Computed values

With GGA-PBEsol, we obtain for In2GaAlP4 (space group Cm) a theoretical minimum direct band gap of 1.084 eV.

Calculations on SrPbRu2O6 (space group I-42m) ((110) biaxial strain, ε = -1%) with GGA-PBEsol yield a (110) out-of-plane strain of 0.963 %.